DFT (r2SCAN) gives a 2D slab of NiSe (isotropic in-plane strain of +1%) a work function of 4.76 eV. optB88-vdW predicts that tetragonal CdZn$_2$S$_2$Se [I$\bar{4}$m2] (+1% strain applied along the [100] axis) has a calculated smallest direct gap of 1.074 eV. DFT (PBE) predicts that monoclinic RbCoPBr [Cc] has a magnetic moment of 0.49 μB/atom. DFT (PBEsol) gives MgZnTe2 [P3m1] (+1.6% biaxial strain in the (0001) plane) a volume of 31.3 Å³/atom. PET-MAD-S 1.6 (machine-learned potential) predicts that CsKClI [R3m] has an elastic constant C44 of 11.28 GPa, a Poisson's ratio (Hill average) of 0.283, a longitudinal speed of sound in a polycrystal of 2.641 km/s, a transverse speed of sound in a polycrystal of 1.453 km/s and an elastic Debye temperature of 137.6 K. DFT (PBEsol) gives HgSiO3 [C2/m] (remark: doubtful: it includes the strain energy of another functional's geometry) a formation energy of -1.67 eV/atom. DFT (r2SCAN) gives InGaAsSb [R3m] (+1% biaxial strain in the (0001) plane) a density of states within about 0.2 eV of the Fermi level of 0.070 states/eV per atom. DFT (PBE) gives monoclinic SnSi$_5$C$_6$ [Cm] a shortest distance from C to its first shell of neighbours of 1.870 Å and a longest distance from C to its first shell of neighbours of 2.142 Å. HSE06@PBE predicts that a 2D slab of SnZrS$_4$ has a calculated band gap of 1.20 eV. CHGNet 0.3.0 (machine-learned potential) gives cubic CsSnBr$_3$ a volume of 41.5 Å³/atom. DFT (r2SCAN) gives rhombohedral RuAl$_2$B$_6$ [R$\bar{3}$m] (R$\bar{3}$m-type order, 58% pairs of dissimilar atoms) a density of states within about 0.4 eV of the Fermi level of 0.274 states/eV per atom and an energy relative to the R-3m order with 67% unlike pairs of 11.96 meV/atom. DFT (r2SCAN) gives monoclinic ordered Ta$_{0.25}$Nb$_{0.75}$S$_2$ [P2/m] a density of 4.990 g/cm³, a mean distance to the nearest neighbour of 2.431 Å, a lattice constant a of 6.224 Å, a lattice constant b of 3.362 Å, a lattice constant c of 11.39 Å and a β of the conventional cell of 90.13 °.